Calculated properties

| Crystal | Space group | Method | Result |
|---|---|---|---|
| CeRh$_4$B$_4$ | P4$_2$/nmc | r2SCAN meta-GGA | E$_f$ -0.60 eV per atom |
| rubidium zirconate | Cmcm | r2SCAN+rVV10 | E$_f$ -2.71 eV per atom |
| CsScO$_2$ | I-42d | r2SCAN meta-GGA | E$_f$ -2.92 eV per atom |
| Cs$_2$MgMnCl$_6$ | Fm-3m | r2SCAN+U | atomic volume 26.6 A^3/atom |
| LiAl$_2$ | Fd-3m | r2SCAN, for the best-conducting or the mean polarisation | energy of the lowest-lying plasmon mode for the most conducting or the mean polarization 13.59 eV |
| La$_6$PbBi | Fm-3m | r2SCAN with the coupling to phonons | electronic heat capacity coefficient γ$_{el}$ (r2SCAN functional) 57.35 mJ/(mol K²) |
| Sr$_2$GaSi$_3$ | P3m1 | DFT (PBEsol) | D$_{calc}$ 4.04 g/cm³; D(E$_F$) 0.36 per eV per atom |
| SrCdSi2O6 | C2/c | r2SCAN meta-GGA | E$_f$ -2.80 eV per atom |